First-principles data

Crystal; Space group; Functional; Result
C10H15NO2S; P21; r²SCAN+rVV10; "average partial charge on carbon by Bader partitioning 0.05 e; average partial charge on hydrogen by Bader partitioning 0.04 e; average partial charge on oxygen by Bader partitioning -1.38 e; average partial charge on nitrogen by Bader partitioning -1.36 e; average partial charge on sulfur by Bader partitioning 2.96 e"
Zr5Si3P; P6_3/mcm; r²SCAN; "average partial charge on zirconium by Bader partitioning 1.34 e; average partial charge on silicon by Bader partitioning -1.73 e; average partial charge on phosphorus by Bader partitioning -1.48 e"
TiPtAl; P63/mmc; r²SCAN; "average partial charge on titanium by Bader partitioning 1.40 e; average partial charge on platinum by Bader partitioning -3.16 e; average partial charge on aluminum by Bader partitioning 1.76 e"
Fe2P2O7; C2/m; r²SCAN+U; "average partial charge on iron by Bader partitioning 1.56 e; average partial charge on phosphorus by Bader partitioning 3.90 e; average partial charge on oxygen by Bader partitioning -1.56 e"
Cs2Pb2S3; P21/c; r²SCAN+rVV10; "average partial charge on cesium by Bader partitioning 0.79 e; average partial charge on lead by Bader partitioning 0.86 e; average partial charge on sulfur by Bader partitioning -1.10 e"
V4W3Mo4; I4/mmm; r²SCAN; "average partial charge on vanadium by Bader partitioning 0.58 e; average partial charge on tungsten by Bader partitioning -0.34 e; average partial charge on molybdenum by Bader partitioning -0.32 e"
C4H4Mn3O10P2; P-1; r²SCAN+U+rVV10; "average partial charge on manganese by Bader partitioning 1.61 e; average partial charge on hydrogen by Bader partitioning 0.10 e; average partial charge on carbon by Bader partitioning 0.52 e; average partial charge on phosphorus by Bader partitioning 3.66 e; average partial charge on oxygen by Bader partitioning -1.46 e"
KPb2AcCl8; Pmmm; r²SCAN+rVV10; "average partial charge on potassium by Bader partitioning 0.86 e; average partial charge on lead by Bader partitioning 1.38 e; average partial charge on actinium by Bader partitioning 2.28 e; average partial charge on chlorine by Bader partitioning -0.74 e"
Hf2CoNi; Fm-3m; r²SCAN; "average partial charge on hafnium by Bader partitioning 1.36 e; average partial charge on cobalt by Bader partitioning -1.34 e; average partial charge on nickel by Bader partitioning -1.39 e"
Ba4SrAu2; Ima2; r²SCAN; "average partial charge on barium by Bader partitioning 0.80 e; average partial charge on strontium by Bader partitioning 0.41 e; average partial charge on gold by Bader partitioning -1.80 e"
La4AuSeS2; P2/m; r²SCAN+rVV10; "average partial charge on lanthanum by Bader partitioning 1.57 e; average partial charge on gold by Bader partitioning -1.71 e; average partial charge on selenium by Bader partitioning -1.48 e; average partial charge on sulfur by Bader partitioning -1.55 e"
YScRhPd; F-43m; r²SCAN; "average partial charge on yttrium by Bader partitioning 1.64 e; average partial charge on scandium by Bader partitioning 1.57 e; average partial charge on rhodium by Bader partitioning -1.75 e; average partial charge on palladium by Bader partitioning -1.46 e"